* 4H-SiC (P63mc), Mg on Si's site next to interstitial O, 4H polytype, charge 0, on the C site with 4 Si at 1.88 to 1.90 Å and the Si site with 4 C at 1.88 to 1.89 Å: r2SCAN (remark: such values missed their lab check) initial-state ΔBE(C 1s) vs. defect-free crystal (single atom at r = 1.7 Å from defect center) 2.95 eV, C 1s ΔBE (initial state, defective minus perfect crystal, 2-atom average at 2.3 Å from the defect center) -1.15 eV, initial-state ΔBE(Si 2p) vs. defect-free crystal (single atom at r = 2.5 Å from defect center) 0.56 eV, C 1s ΔBE (initial state, defective minus perfect crystal, 2-atom average at 2.7 Å from the defect center) -0.20 eV, mean Si 2p BE shift vs. defect-free bulk in the initial-state approximation (2 atoms 2.9 Å from the defect centre, lower-valued of 2 groups at this distance) -0.29 eV, Si 2p BE(defective) − BE(pristine), initial state only, 2-atom mean for the higher-valued of 2 kinds of site at 2.9 Å from the defect centre 0.04 eV